Crystal, Case, Functional, Remark, Result
N on Si's site near the interface of pseudomorphic Si0.5Ge0.5 on Si(001), 3.1 Å into the Si from interface 1, HISS, one site in one model; the same calculation in HSE06 missed its lab check, 0/-1 trap level above the Si0.5Ge0.5 valence band edge 0.65 eV
near-interface V_Si at SiO2/relaxed Si0.5Ge0.5(001), "0.8 Å into the Si0.5Ge0.5 from interface 2, at a site bonded to 1 Ge + 2 O + 1 Si", TASK, one site in one model; the defect moves or rebonds away from this site; the same calculation in HSE06 missed its lab check, 0/-1 trap level above the Si0.5Ge0.5 valence band edge 0.06 eV; -1/-2 trap level above the Si0.5Ge0.5 valence band edge 0.58 eV